{"formula": "(101)-oriented α-cristobalite SiO2 with a single-silanol surface concentration of 4.9 × 10¹⁴ cm⁻²", "case": "intact adsorbed AlF3, surface concentration Γ = 0.61 nm⁻²", "xc": "r2SCAN on r2SCAN+rVV10 geometries", "adsorbate-induced vacuum level shift relative to the adsorbate-free surface [eV]": 0.50}
{"formula": "InGaZnO4 in the amorphous state", "case": "O atom (bonded to 1 In, 1 Ga and 1 Zn; 3.62 Å from the defect) at an O vacancy (charge +2; the missing O was bonded to 2 In and 1 Ga; nearest metals In at 2.3 Å, Ga at 2.9 Å, In at 3.0 Å, Ga at 3.7 Å and Ga at 3.8 Å)", "xc": "DFT-r2SCAN", "remark": "not checked against measurements; a learned potential made the glass; without the cell's charged background, about 0.2 eV higher per unit of positive charge; with the core hole its sign may differ", "ΔEB(O 1s, initial state) with respect to the pristine-film O average [eV]": -0.01, "initial-state O 1s core-level shift (CLS) from the same atom's binding energy in the pristine structure [eV]": 0.23}